Simulation summary

- surface reaction (CH$_{3}$)$_{3}$CNH$_{2}$_ads → CH$_{3}$C(CH$_{2}$)(CH$_{3}$)NH$_{2}$_ads + H_ads on Mo(110) with 10.7 × 10¹⁴ cm⁻² of preadsorbed O, 1.12 nm² cell: harmonic transition-state theory on r2SCAN+rVV10//rev-vdW-DF2 (remark: the same calculation in rev-vdW-DF2 missed its lab check on clean surfaces' barriers; the layer has a lower arrangement that the search missed; the layer rearranges into a higher form than its reference, and a lower one may exist; may be too fast, as any rise to the separated fragments isn't counted) log10 of the forward rate coefficient in s⁻¹ at 200 °C 3.2, log10 of the forward rate coefficient in s⁻¹ at 300 °C 4.8, log10 of the forward rate coefficient in s⁻¹ at 400 °C 5.9
- CH$_{3}$CHCH* dissociating to CH$_{3}$CCH* + H* on Al/Cu-terminated θ-CuAl$_{2}$(101): harmonic transition-state theory on rev-vdW-DF2 (remark: this method missed its lab check on barriers) log10 of the forward rate coefficient in s⁻¹ at 200 °C 1.6, log10 of the forward rate coefficient in s⁻¹ at 300 °C 3.5, log10 of the forward rate coefficient in s⁻¹ at 400 °C 4.9, log10 k$_{b}$ (s⁻¹ per site, unit coverages) at 300 °C 4.5
- SiH$_{3}$CH$_{3}$(ads) → SiH$_{2}$CH$_{3}$(ads) + H(ads) on NiSi(010) (Ni/Si termination, b < a < c): harmonic transition-state theory on r2SCAN+rVV10//rev-vdW-DF2 (remark: the same calculation in rev-vdW-DF2 missed its lab check on barriers; the barrier may be too low, as DFT didn't follow the whole path) log10 of the forward rate coefficient in s⁻¹ at 200 °C 11.6, log10 of the forward rate coefficient in s⁻¹ at 300 °C 11.9, log10 of the forward rate coefficient in s⁻¹ at 400 °C 12.1, log10 of the probability of reaction per surface impingement from the gas at 300 °C 0.0
- Rh(acac)2* + O* → Rh(acac)* + CH$_{3}$C(O)$_{2}$CHC(CH$_{3}$)O* on Rh(100), acac: acetylacetonate: harmonic transition-state theory on r2SCAN+rVV10//rev-vdW-DF2 (remark: the same calculation in rev-vdW-DF2 missed its lab check on barriers; the barrier may be too low, as DFT didn't follow the whole path; DFT didn't follow the whole path) log10 of the forward rate constant in site⁻¹ s⁻¹ at 200 °C and unit coverages -7.9, log10 of the forward rate constant in site⁻¹ s⁻¹ at 300 °C and unit coverages -4.0, log10 of the forward rate constant in site⁻¹ s⁻¹ at 400 °C and unit coverages -1.2, log10 k$_{b}$ (s⁻¹ per site, unit coverages) at 300 °C 0.7